Computed values

LAK gives Co3NiCu3Zn (space group P-6m2, No. 187) a theoretical band gap of 0.0 eV.
HSE gives scandium oxide (space group Pna21, No. 33) a theoretical band gap of 6.0 eV. Measurements on Sc2O3 (bixbyite, Ia-3) find a band gap of 6.3 eV.
GGA-PBEsol gives Pb4MgS4Se (space group Cm, No. 8) a hole mass (harmonic mean over directions) of 0.189 m_e.
vdW-DF-C09 predicts that MgCu2-type ScNi2 has a density of states within about 0.2 eV of the Fermi level of 0.706 states/eV per atom.
GGA-PBEsol predicts that silver chromite (space group R-3m, No. 166) (in the unit cell of NaCrO2) has a magnetic moment of 0.8 μB/atom.
GGA-PBE gives GaAl4Sb5 (space group R3m) (-0.75% biaxial strain in the (0001) plane) a lattice constant a of 4.373 Å, a lattice constant c of 54.12 Å, a density of 4.372 g/cm³, a mean distance to the nearest neighbour of 2.684 Å, a shortest distance from Al to its first shell of neighbours of 2.683 Å and a longest distance from Al to its first shell of neighbours of 2.700 Å.
GGA-PBEsol gives Al5P3As2 (space group R3m) a lattice constant a of 3.927 Å, a lattice constant c of 48.10 Å, a density of 2.929 g/cm³, a mean distance to the nearest neighbour of 2.386 Å, a shortest distance from P to its first shell of neighbours of 2.370 Å and a longest distance from P to its first shell of neighbours of 2.391 Å.
GGA-PBEsol gives zinc-blende silicon carbide (under biaxial strain of +1% in the (111) plane) a lowest optical phonon at the zone centre (negative if imaginary) of 766.0 cm⁻¹.
GGA-PBEsol gives PtPdGeSi (space group Pmc21, No. 26) a volume of 15 Å³/atom.
GGA-PBE predicts that GeSiO4 (space group P21/c, No. 14) (under biaxial strain of -2.4% in the (010) plane) has a volume of 9 Å³/atom.
SevenNet-l3i5 (machine-learned potential) gives Sc5InN6 (space group Cmmm) a formation energy of -1.6 eV/atom.
GGA-PBE gives MgCdSn2O6 (space group R3, No. 146) (under biaxial strain of -1.5% in the (11-20) plane) a lattice constant a of 5.410 Å, a lattice constant c of 14.43 Å, a density of 6.323 g/cm³, a mean distance to the nearest neighbour of 2.081 Å, a shortest distance from Mg to its first shell of neighbours of 2.076 Å and a longest distance from Mg to its first shell of neighbours of 2.218 Å.
EAM (force field) gives Ti2CuAl2 (space group R3m, No. 160) an elastic constant C44 of 23.53 GPa, a Poisson's ratio (Hill average) of 0.350, a longitudinal speed of sound in a polycrystal of 5.312 km/s, a transverse speed of sound in a polycrystal of 2.553 km/s and an elastic Debye temperature of 336.4 K.
MACE-MPA-0 (machine-learned potential) gives Pd3AgCu2Sn2 (space group Pm) (+0.8% biaxial strain in the (001) plane) a volume of 16 Å³/atom.
GGA-PBEsol predicts that Zn6MoWN8 (space group Pm) (+1.5% biaxial strain in the (010) plane, other dimensions held) has an electron effective mass of 1.50 m_e.
r²SCAN predicts that defect chalcopyrite zinc aluminum selenide (-2% [001] uniaxial strain) has a theoretical smallest direct gap of 2.829 eV. Measurements on unstrained ZnAl2Se4 (I-4) find a band gap of 3.68 eV (single crystal, 10 K, direct, from A exciton series limit, E||c, excitonic reflection spectra).